First-principles data

PET-MAD-S 1.6 (machine-learned potential) gives TlKSe2 (I4/mcm, No. 140) a formation energy of -0.8 eV atom⁻¹.

HSE06 gives NiPt3Fe4 (P4/mmm, No. 123) (remark: doubtful: it includes the strain energy of another functional's geometry) a formation energy of -0.4 eV atom⁻¹.

LDA predicts that Ti2MoFe (P4/mmm) (remark: doubtful: it includes the strain energy of another functional's geometry) has a formation energy of -0.2 eV atom⁻¹.

r2SCAN gives Au2RbK5Br4 (C2, No. 5) a formation energy of -1.5 eV atom⁻¹.

r2SCAN predicts that IrLaGe2Si (I4mm, No. 107) has a formation energy of -0.8 eV atom⁻¹.

HSE06 predicts that In2Pt3PdCa4 (P1, No. 1) has a formation energy of -0.9 eV atom⁻¹.

SOGGA11 gives Al15AgNi2Co3 (Cm, No. 8) (remark: doubtful: it includes the strain energy of another functional's geometry) a formation energy of -0.2 eV atom⁻¹.

PBEsol gives ZnMgGeSi2O8 (Cm, No. 8) a formation energy of -2.3 eV atom⁻¹.